First-principles data

Task: estimate the r²SCAN on HSE06 geometries result for Ta_Ga in wurtzite GaN (P6₃mc) (charge +1, spin 1/2, about Cs symmetry, nucleus: Ga with 4 N at 1.94 to 1.98 Å, 3.31 Å from the atom with the most spin).
Answer: ⁶⁹Ga quadrupole coupling constant 8.62 MHz and N↑ − N↓ in the atom's Voronoi cell 0.017 electrons